Within r2SCAN, a Ga atom (bonded to 4 O; 2.87 Å from the defect) at interstitial H (charge +1; as a hydroxyl; nearest metals Zn at 2.2 Å, Zn at 2.5 Å, In at 2.6 Å, In at 2.7 Å and Ga at 2.9 Å) in amorphous indium gallium zinc oxide with an atomic ratio of In:Ga:Zn = 5:1:6 (remark: not checked against measurements; a learned potential made the glass; without the cell's charged background, about 0.2 eV higher per unit of positive charge; with the core hole its sign may differ) is found to have an initial-state Ga 1s core-level binding energy shift relative to the Ga average in the defect-free film of -0.02 eV and a Ga 1s BE shift (initial state only, same atom, defective minus pristine) of 0.07 eV.
Within r2SCAN, a Ga atom (bonded to 4 O; to 5 O without the defect; 3.65 Å from the defect) at interstitial H (charge -1; as a hydroxyl; nearest metals Ga at 2.4 Å, In at 2.5 Å, Ga at 2.8 Å, Ga at 2.9 Å and In at 3.0 Å) in amorphous In-Ga-Zn oxide (In:Ga:Zn = 1:2:1) (remark: not checked against measurements; a learned potential made the glass; it may ionize in a larger cell; metals trap two of the electrons, and in HSE06 such forms are almost never as stable as charge +1; includes a lasting rearrangement of the glass; without the cell's charged background, about 0.2 eV higher per unit of positive charge; with the core hole its sign may differ) is found to have an initial-state Ga 1s core-level binding energy shift relative to the Ga average in the defect-free film of -0.10 eV and a Ga 1s BE shift (initial state only, same atom, defective minus pristine) of -0.04 eV.
A Ga atom (neighbours O at 1.81, 1.84, 1.93 and 2.15 Å; H at 1.72 Å; nearest metal Ga at 2.80 Å; 1.72 Å from the defect) at an O vacancy holding two H (charge +2; as one H on metal and a hydroxyl; the missing O was bonded to 4 Ga; nearest metals Ga at 1.8 Å, Ga at 2.0 Å, Ga at 2.2 Å, Ga at 2.2 Å and Ga at 3.3 Å) in amorphous indium-gallium oxide (1:2 In:Ga) was studied in r2SCAN (remark: not checked against measurements; a learned potential made the glass; without the cell's charged background, about 0.2 eV higher per unit of positive charge; with the core hole its sign may differ), where its initial-state Ga 1s core-level binding energy shift relative to the Ga average in the defect-free film equals 0.12 eV and its Ga 1s BE shift (initial state only, same atom, defective minus pristine) equals 0.17 eV.
Within r2SCAN, a Ga atom (bonded to 5 O; 3.53 Å from the defect) at an O vacancy holding one H (charge -1; as H on metal; the missing O was bonded to 3 Ga; nearest metals Ga at 1.3 Å, Ga at 2.0 Å, Ga at 2.4 Å, Ga at 3.0 Å and Ga at 3.5 Å) in amorphous gallium-zinc oxide (5:1 Ga:Zn) (remark: not checked against measurements; a learned potential made the glass; metals trap two of the electrons, and in HSE06 such forms are almost never as stable as charge +1; without the cell's charged background, about 0.2 eV higher per unit of positive charge; with the core hole its sign may differ) is found to have an initial-state Ga 1s core-level binding energy shift relative to the Ga average in the defect-free film of -0.07 eV and a Ga 1s BE shift (initial state only, same atom, defective minus pristine) of -0.27 eV.
Within r2SCAN, a Ga atom (bonded to 4 O; to 5 O without the defect; 2.51 Å from the defect) at an O vacancy (charge 0; the missing O was bonded to 3 In and 1 Ga; nearest metals In at 1.9 Å, In at 2.0 Å, In at 2.5 Å, Ga at 2.5 Å and Ga at 2.9 Å) in InGaZnO$_4$ in the amorphous phase (remark: not checked against measurements; a learned potential made the glass; with the core hole its sign may differ) is found to have an initial-state Ga 1s core-level binding energy shift relative to the Ga average in the defect-free film of 0.03 eV and a Ga 1s BE shift (initial state only, same atom, defective minus pristine) of 0.12 eV.
A Ga atom (bonded to 4 O; 3.96 Å from the defect) (the higher in shift of 2 such) at an O vacancy holding two H (charge 0; as two H on metals; the missing O was bonded to 3 In and 1 Zn; nearest metals In at 2.1 Å, Zn at 2.3 Å, In at 2.5 Å, In at 2.6 Å and Zn at 3.4 Å) in amorphous indium gallium zinc oxide with an atomic ratio of In:Ga:Zn = 1:1:2 was studied in r2SCAN (remark: not checked against measurements; a learned potential made the glass; includes a lasting rearrangement of the glass; with the core hole its sign may differ), where its initial-state Ga 1s core-level binding energy shift relative to the Ga average in the defect-free film equals 0.06 eV and its Ga 1s BE shift (initial state only, same atom, defective minus pristine) equals -0.01 eV.
Within r2SCAN, a Ga atom (bonded to 4 O; 2.75 Å from the defect) at interstitial H (charge -1; as a hydroxyl; nearest metals Ga at 2.4 Å, Ga at 2.5 Å, Ga at 2.5 Å, Ga at 2.7 Å and In at 3.3 Å) in amorphous indium gallium zinc oxide with an atomic ratio of In:Ga:Zn = 1:3:2 (remark: not checked against measurements; a learned potential made the glass; it may ionize in a larger cell; metals trap two of the electrons, and in HSE06 such forms are almost never as stable as charge +1; without the cell's charged background, about 0.2 eV higher per unit of positive charge; with the core hole its sign may differ) is found to have an initial-state Ga 1s core-level binding energy shift relative to the Ga average in the defect-free film of -0.03 eV and a Ga 1s BE shift (initial state only, same atom, defective minus pristine) of -0.04 eV.
Within r2SCAN, a Ga atom (neighbours O at 1.89, 1.94, 1.95 and 2.05 Å; H at 1.62 Å; nearest metal Ga at 2.73 Å; 1.62 Å from the defect) at interstitial H (charge -1; as H on metal; nearest metals Ga at 1.6 Å, Ga at 2.0 Å, Ga at 2.7 Å, Ga at 2.8 Å and Ga at 3.2 Å) in Ga$_2$O$_3$ in the amorphous phase (remark: not checked against measurements; a learned potential made the glass; usually not the lowest form at this charge; without the cell's charged background, about 0.2 eV higher per unit of positive charge; with the core hole its sign may differ) is found to have an initial-state Ga 1s core-level binding energy shift relative to the Ga average in the defect-free film of 0.01 eV and a Ga 1s BE shift (initial state only, same atom, defective minus pristine) of 0.10 eV.